| Formula | Functional | Shortest interfacial H–Mo bond, adsorbate H to surface Mo [Å] | Shortest interfacial C–Mo bond, adsorbate C to surface Mo [Å] | Longest C-C bond length in the adsorbate [Å] | Longest intra-adsorbate C-H bond length [Å] |
|---|---|---|---|---|---|
| cyclo-C(CH2CH3)CH2CHCHCHCH adsorption structure on Mo(110) | rev-vdW-DF2 | 1.97 | 2.22 | 1.53 | 1.19 |